Compound  Symmetry  System  Theory  Remark  Result
zinc-blende BN  -  Fe<sub>B</sub> defect, charge 0, spin 5/2, about Td symmetry, nucleus: B with 4 N at 1.56 Å, 3.61 Å from the atom with the most spin, mean of 6 alike  HSE06  -  boron-11 quadrupole coupling constant (QCC) -0.04 MHz; spin density integrated over the atom's Voronoi cell 0.000 electrons
gaseous SbMe2(OSiMe3)  -  name: dimethyl(trimethylsiloxo)antimony  B2GP-PLYP-D3(BJ)//ωB97X-D3(BJ)  not checked against measurements; the ion is at best metastable  adiabatic electron affinity E<sub>ea</sub> -0.06 eV; first VDE of the corresponding monoanion 1.17 eV
NH<sub>2</sub>- and NH-containing a-Si<sub>3</sub>N<sub>4</sub> in a rearranged atomic configuration  -  one impact of a neutral 25 eV H atom, normal incidence, impact parameters 1.12 Å to N (4.2 Å deep) and 0.41 Å to Si (5.2 Å deep), slab at 0 K, depth measured from the topmost host atom, positive inward  r²SCAN molecular dynamics  one trajectory, not a mean; a learned potential made the glass  distance from the impinging particle to its closest neighbor after 33.6 fs of simulation time 3.02 Å
cubic SiC  F-43m  V on Si's site at the C core of the 90° Shockley partial, Burgers vector 1/6⟨112⟩, line along ⟨110⟩, glide plane (111), core structure: glide set, with the double-period reconstruction, one defect per 12.3 Å of line  r2SCAN  this method missed its lab check in Si  binding energy to the dislocation (positive = attractive) for a mid-gap Fermi level, charge state 0 at the core and +1 in the bulk 0.71 eV; binding energy to the dislocation in charge state +1 (positive = attractive) 0.54 eV; binding energy to the dislocation in charge state 0 (positive = attractive) 0.92 eV
aqueous conversion of [Cd(C3H2O4)(OH)(H2O)3]⁻ (distorted trigonal bipyramidal, singlet, ligand bound by 1 carboxyl O) to [Cd(C3H2O4)(OH)(H2O)]⁻ (tetrahedral, singlet, ligand bound by 2 carboxyl O)  -  balanced by liquid water; ligand, in any protonation state: malonate  LC-ωPBE-D3(BJ)/SMD//B3LYP-D4 with no outer waters  not checked against measurements  standard Gibbs energy change at 25 °C -25.2 kJ/mol
bare TiO<sub>2</sub>(110) in the rutile structure  -  ordered monolayer of the carboxylic acid C5H10O2 (R-COOH → RCOO* + H*, R = butyl, H* on a surface anion), surface density 2.61 molecules per nm², 1 in each cell  r²SCAN+rVV10 on rev-vdW-DF2 geometries  not checked against measurements; sensitive to the slab's thickness  SAM formation energy per molecule vs the unfunctionalized surface and gas-phase precursor (negative if exothermic) -2.32 eV
alpha-Ga<sub>2</sub>O<sub>3</sub>  R-3c  F<sub>i</sub> defect, charge state -1, free-carrier scattering neglected, defect concentration 1 × 10²⁰ cm⁻³, directionally averaged  HSE06 (partly with r²SCAN force constants) + T-matrix and Boltzmann transport  the same calculation in r2SCAN missed its lab check on dopants that give free carriers; the defect's scattering is probably a little low  decrease in the lattice contribution to the thermal conductivity at 300 K 6.8 %; defect contribution to the thermal resistivity at 300 K 5.0 m K/kW
interstitial H in amorphous In-Ga oxide (In:Ga = 2:1)  -  180-atom sample no. 3  HSE06 (relaxed in HSE06) + transition-state theory with r²SCAN prefactors  a learned potential made the glass; the activation energy is too high, to judge by measurements  activation energy for defect diffusion (charge +1, 100–400 °C) 1.28 eV; log10 D<sub>0</sub> (cm²/s), q = +1, 100–400 °C -1.3
MoO<sub>2</sub>Br<sub>2</sub>* → MoO<sub>2</sub>Br* + Br* on the Si-terminated tetragonal MoSi<sub>2</sub>(112) surface with 6.5 CH<sub>3</sub>/nm² preadsorbed  -  lateral cell area: 1.24 nm²  harmonic transition-state theory on r²SCAN+rVV10//rev-vdW-DF2  the same calculation in rev-vdW-DF2 missed its lab check on clean surfaces' barriers; the layer has a lower arrangement that the search missed; the saddle has no imaginary mode on a rigid slab; the surface itself rearranges; the layer rearranges into a higher form than its reference, and a lower one may exist; may include a further rebuilding of the surface; may be too fast, as any rise to the separated fragments isn't counted  decadic logarithm of the reactive sticking coefficient at 300 °C in the absence of blocking by the layer 0.0
CH<sub>2</sub>CN* → CHCN* + H* on Al/Ru-terminated RuAl(110)  -  -  RPBE//rev-vdW-DF2  not checked against measurements  surface reaction energy ΔE, each adsorbate in its own cell 0.26 eV
melt-quenched amorphous InGaZnO<sub>4</sub> (quench rate 3 K/ps)  -  O atom (bonded to 2 Ga and 1 Zn; 3.18 Å from the defect) at an O vacancy with one H 4.4 Å away (charge +1; as H on metal; the missing O was bonded to 2 Ga and 1 Zn; the metals nearest to the vacant site are Ga at 1.8 Å, Ga at 2.0 Å, Zn at 2.7 Å, Zn at 2.9 Å and Zn at 3.2 Å)  HSE06 on r²SCAN geometries  such values missed their lab check; a learned potential made the glass  ¹⁷O quadrupolar coupling constant C_Q 4.75 MHz
oxygen-vacancy–nitrogen complex near the interface of an amorphous La<sub>2</sub>O<sub>3</sub> film on amorphous HfO<sub>2</sub>  -  0.5 Å into the a-HfO<sub>2</sub> from interface 1  HSE06  one site in one model  net spin polarization N↑ − N↓ in charge state -1 0.00 μB; distance from the N atom to its nearest bonded neighbor, Hf, in the -1 charge state 1.999 Å; IAO atomic charge of N for the defect in charge state -1 -0.77 e